Computed values

Within DFT-LDA, the P21/c monoclinic phase of ZrO2 with Ge dopants occupying 6.25% of cation sites (in-plane cell vectors of the polar phase's (111) plane scaled by -1% biaxial strain, own orientation of lowest energy, one special quasi-random Zr30Ge2O64 cell) (remark: not checked against measurements; the monoclinic phase is strongly distorted) is found to have an energy difference from the polar Pca2_1 film, E − E_film(Pca2_1) of 8.3 meV per formula unit.
Within r²SCAN+rVV10, Hf0.5Zr0.5O2 + 6.25 at.% Y (cation basis), orthorhombic Pbca, antipolar, with 1.56% of O sites empty to balance the dopant charge (in-plane cell vectors of the polar phase's (001) plane scaled by +2% biaxial strain, own orientation of lowest energy, one special quasi-random Hf15Zr15Y2O63 cell) (remark: not checked against measurements) is found to have an energy difference from the polar Pca2_1 film, E − E_film(Pca2_1) of -22.3 meV per formula unit.
Within r2SCAN meta-GGA, Mg-doped monoclinic HfO2 (P21/c) with Mg on 3.12% of cation sites and charge-compensating vacancies on 1.56% of O sites (in-plane cell vectors of the polar phase's (001) plane scaled by 0% biaxial strain, own orientation of lowest energy, one special quasi-random Hf31MgO63 cell) (remark: not checked against measurements) is found to have an energy difference from the polar Pca2_1 film, E − E_film(Pca2_1) of -52.9 meV per formula unit.
Ce-doped antipolar orthorhombic Pbca HfO2 with 6.25% of the cation sites occupied by Ce (in-plane cell vectors of the polar phase's (111) plane scaled by 0% biaxial strain, own orientation of lowest energy, one special quasi-random Hf30Ce2O64 cell) was studied in r²SCAN+rVV10 (remark: not checked against measurements), where its energy difference from the polar Pca2_1 film, E − E_film(Pca2_1) equals -14.3 meV per formula unit.
tetragonal (P42/nmc) ZrO2 with Ba on 3.12% of the cation sites and compensating vacancies on 1.56% of the O sites (clamped to the polar phase's (111) plane at -2% biaxial strain, in its own lowest orientation, one quasi-random Zr31BaO63 cell) was studied in HSE06 on r²SCAN+rVV10 geometries (remark: the same calculation in r2SCAN+rVV10 missed its lab check; the tetragonal cell is distorted, and is tetragonal only on average), where its energy difference from the polar Pca2_1 film, E − E_film(Pca2_1) equals -3.6 meV per formula unit.
Within DFT-LDA, magnesium-doped Hf0.5Zr0.5O2 in the polar Pca2_1 phase, Mg on 3.12% of cation sites with compensating V_O on 1.56% of O sites (in-plane cell vectors of the polar phase's (111) plane scaled by -2% biaxial strain, own orientation of lowest energy, one special quasi-random Zr16Hf15MgO63 cell) (remark: not checked against measurements) is found to have an energy difference from the polar Pca2_1 film, E − E_film(Pca2_1) of 0.0 meV per formula unit.
Within r²SCAN+rVV10, Sc-doped monoclinic ZrO2 (P21/c) with Sc on 6.25% of cation sites and charge-compensating vacancies on 1.56% of O sites (in-plane cell vectors of the polar phase's (111) plane scaled by 0% biaxial strain, own orientation of lowest energy, one special quasi-random Zr30Sc2O63 cell) (remark: not checked against measurements; the monoclinic phase is strongly distorted) is found to have an energy difference from the polar Pca2_1 film, E − E_film(Pca2_1) of 41.4 meV per formula unit.
Within HSE06 on r²SCAN+rVV10 geometries, polar orthorhombic (Pca21) HfO2 with Ba on 3.12% of the cation sites and compensating vacancies on 1.56% of the O sites (clamped to the polar phase's (001) plane at +3% biaxial strain, in its own lowest orientation, one quasi-random Hf31BaO63 cell) (remark: not checked against measurements) is found to have an energy difference from the polar Pca2_1 film, E − E_film(Pca2_1) of -23.2 meV per formula unit.
Within r²SCAN+rVV10, the antipolar Pbca phase of HfO2 (lattice-matched to the polar phase's (001) plane under -2% biaxial strain, in its own preferred orientation by energy) (remark: not checked against measurements) is found to have an energy difference from the polar Pca2_1 film, E − E_film(Pca2_1) of -50.3 meV per formula unit.
Within DFT-LDA, polar orthorhombic (Pca21) ZrO2 with Ti on 6.25% of the cation sites (in-plane cell vectors of the polar phase's (001) plane scaled by +2% biaxial strain, own orientation of lowest energy, one special quasi-random Zr30Ti2O64 cell) (remark: not checked against measurements) is found to have an energy difference from the polar Pca2_1 film, E − E_film(Pca2_1) of -9.9 meV per formula unit.
Within r²SCAN+rVV10, ZrO2 + 3.12 at.% Sr (cation basis), orthorhombic Pbca, antipolar, with 1.56% of O sites empty to balance the dopant charge (in-plane cell vectors of the polar phase's (111) plane scaled by 0% biaxial strain, own orientation of lowest energy, one special quasi-random Zr31SrO63 cell) (remark: not checked against measurements) is found to have an energy difference from the polar Pca2_1 film, E − E_film(Pca2_1) of -12.3 meV per formula unit.
ZrO2 + 6.25 at.% Y (cation basis), orthorhombic Pbca, antipolar, with 1.56% of O sites empty to balance the dopant charge (in-plane cell vectors of the polar phase's (111) plane scaled by +1% biaxial strain, own orientation of lowest energy, one special quasi-random Zr30Y2O63 cell) was studied in DFT (PBEsol) (remark: not checked against measurements), where its energy difference from the polar Pca2_1 film, E − E_film(Pca2_1) equals -5.0 meV per formula unit.
Within DFT-LDA, P42/nmc-phase Hf0.5Zr0.5O2 whose cation sites are 6.25% Gd and whose O sites are 1.56% vacant, the vacancies compensating the dopant (in-plane cell vectors of the polar phase's (001) plane scaled by -3% biaxial strain, own orientation of lowest energy, one special quasi-random Hf15Zr15Gd2O63 cell) (remark: the same calculation in r2SCAN+rVV10 missed its lab check) is found to have an energy difference from the polar Pca2_1 film, E − E_film(Pca2_1) of -32.4 meV per formula unit.
Within HSE06 on r²SCAN+rVV10 geometries, ZrO2 + 6.25 at.% Gd (cation basis), orthorhombic Pbca, antipolar, with 1.56% of O sites empty to balance the dopant charge (in-plane cell vectors of the polar phase's (001) plane scaled by +3% biaxial strain, own orientation of lowest energy, one special quasi-random Zr30Gd2O63 cell) (remark: not checked against measurements) is found to have an energy difference from the polar Pca2_1 film, E − E_film(Pca2_1) of -9.6 meV per formula unit.
tetragonal (P42/nmc) Hf0.5Zr0.5O2 with Ge on 6.25% of the cation sites (clamped to the polar phase's (111) plane at +2% biaxial strain, in its own lowest orientation, one quasi-random Hf15Zr15Ge2O64 cell) was studied in HSE06 on r²SCAN+rVV10 geometries (remark: the same calculation in r2SCAN+rVV10 missed its lab check; the tetragonal cell is distorted, and is tetragonal only on average), where its energy difference from the polar Pca2_1 film, E − E_film(Pca2_1) equals -8.6 meV per formula unit.
Within DFT (PBEsol), Hf0.5Zr0.5O2 + 6.25 at.% Al (cation basis), orthorhombic Pbca, antipolar, with 1.56% of O sites empty to balance the dopant charge (in-plane cell vectors of the polar phase's (111) plane scaled by -1% biaxial strain, own orientation of lowest energy, one special quasi-random Hf15Zr15Al2O63 cell) (remark: not checked against measurements) is found to have an energy difference from the polar Pca2_1 film, E − E_film(Pca2_1) of -0.5 meV per formula unit.
Within r²SCAN+rVV10, gallium-doped Hf0.5Zr0.5O2 in the polar Pca2_1 phase, Ga on 6.25% of cation sites with compensating V_O on 1.56% of O sites (in-plane cell vectors of the polar phase's (001) plane scaled by 0% biaxial strain, own orientation of lowest energy, one special quasi-random Hf15Zr15Ga2O63 cell) (remark: not checked against measurements) is found to have an energy difference from the polar Pca2_1 film, E − E_film(Pca2_1) of 0.0 meV per formula unit.
antipolar orthorhombic (Pbca) Hf0.5Zr0.5O2 with Ti on 6.25% of the cation sites (clamped to the polar phase's (001) plane at +3% biaxial strain, in its own lowest orientation, one quasi-random Hf15Zr15Ti2O64 cell) was studied in HSE06 on r²SCAN+rVV10 geometries (remark: not checked against measurements), where its energy difference from the polar Pca2_1 film, E − E_film(Pca2_1) equals 11.4 meV per formula unit.
Within DFT-LDA, polar orthorhombic (Pca21) ZrO2 with Ca on 3.12% of the cation sites and compensating vacancies on 1.56% of the O sites (clamped to the polar phase's (111) plane at +3% biaxial strain, in its own lowest orientation, one quasi-random Zr31CaO63 cell) (remark: not checked against measurements) is found to have an energy difference from the polar Pca2_1 film, E − E_film(Pca2_1) of 0.0 meV per formula unit.
Within r2SCAN meta-GGA, tetragonal (P42/nmc) ZrO2 with Y on 6.25% of the cation sites and Ta on 6.25% of the cation sites (clamped to the polar phase's (001) plane at 0% biaxial strain, in its own lowest orientation, one quasi-random Zr28Y2Ta2O64 cell) (remark: the same calculation in r2SCAN+rVV10 missed its lab check) is found to have an energy difference from the polar Pca2_1 film, E − E_film(Pca2_1) of 22.3 meV per formula unit.
Within DFT-LDA, tetragonal P42/nmc Hf0.5Zr0.5O2 (in-plane cell vectors of the polar phase's (001) plane scaled by +1% biaxial strain, own orientation of lowest energy, one special quasi-random Hf16Zr16O64 cell) (remark: the same calculation in r2SCAN+rVV10 missed its lab check) is found to have an energy difference from the polar Pca2_1 film, E − E_film(Pca2_1) of 57.1 meV per formula unit.
Hf0.5Zr0.5O2 + 3.12 at.% Ca (cation basis), orthorhombic Pbca, antipolar, with 1.56% of O sites empty to balance the dopant charge (in-plane cell vectors of the polar phase's (111) plane scaled by -2% biaxial strain, own orientation of lowest energy, one special quasi-random Zr16Hf15CaO63 cell) was studied in DFT-LDA (remark: not checked against measurements), where its energy difference from the polar Pca2_1 film, E − E_film(Pca2_1) equals -20.0 meV per formula unit.
Within DFT (PBEsol), Ce-doped antipolar orthorhombic Pbca ZrO2 with 6.25% of the cation sites occupied by Ce (in-plane cell vectors of the polar phase's (111) plane scaled by -1% biaxial strain, own orientation of lowest energy, one special quasi-random Zr30Ce2O64 cell) (remark: not checked against measurements) is found to have an energy difference from the polar Pca2_1 film, E − E_film(Pca2_1) of -7.9 meV per formula unit.
Sc-doped monoclinic Hf0.5Zr0.5O2 (P21/c) with Sc on 6.25% of cation sites and charge-compensating vacancies on 1.56% of O sites (in-plane cell vectors of the polar phase's (001) plane scaled by -1% biaxial strain, own orientation of lowest energy, one special quasi-random Hf15Zr15Sc2O63 cell) was studied in r²SCAN+rVV10 (remark: not checked against measurements), where its energy difference from the polar Pca2_1 film, E − E_film(Pca2_1) equals -29.7 meV per formula unit.
Within r2SCAN meta-GGA, Si-doped antipolar orthorhombic Pbca ZrO2 with 6.25% of the cation sites occupied by Si (in-plane cell vectors of the polar phase's (111) plane scaled by -2% biaxial strain, own orientation of lowest energy, one special quasi-random Zr30Si2O64 cell) (remark: not checked against measurements; the polar phase is strongly distorted) is found to have an energy difference from the polar Pca2_1 film, E − E_film(Pca2_1) of 9.3 meV per formula unit.
Within HSE06 on r²SCAN+rVV10 geometries, HfO2 + 3.12 at.% Ca (cation basis), orthorhombic Pbca, antipolar, with 1.56% of O sites empty to balance the dopant charge (in-plane cell vectors of the polar phase's (001) plane scaled by +2% biaxial strain, own orientation of lowest energy, one special quasi-random Hf31CaO63 cell) (remark: not checked against measurements) is found to have an energy difference from the polar Pca2_1 film, E − E_film(Pca2_1) of -18.6 meV per formula unit.
antipolar orthorhombic (Pbca) Hf0.5Zr0.5O2 with La on 6.25% of the cation sites and compensating vacancies on 1.56% of the O sites (clamped to the polar phase's (111) plane at +3% biaxial strain, in its own lowest orientation, one quasi-random Hf15Zr15La2O63 cell) was studied in DFT-LDA (remark: not checked against measurements), where its energy difference from the polar Pca2_1 film, E − E_film(Pca2_1) equals -12.9 meV per formula unit.
aluminum-doped ZrO2 in the polar Pca2_1 phase, Al on 6.25% of cation sites with compensating V_O on 1.56% of O sites (in-plane cell vectors of the polar phase's (001) plane scaled by -3% biaxial strain, own orientation of lowest energy, one special quasi-random Zr30Al2O63 cell) was studied in r²SCAN+rVV10 (remark: not checked against measurements), where its energy difference from the polar Pca2_1 film, E − E_film(Pca2_1) equals -54.1 meV per formula unit.
the antipolar Pbca phase of ZrO2 (lattice-matched to the polar phase's (001) plane under +3% biaxial strain, in its own preferred orientation by energy) was studied in HSE06 on r²SCAN+rVV10 geometries (remark: not checked against measurements), where its energy difference from the polar Pca2_1 film, E − E_film(Pca2_1) equals -7.1 meV per formula unit.